1. Ca2WS5 [C2]: DFT-PBEsol calculated Eg 0.81 eV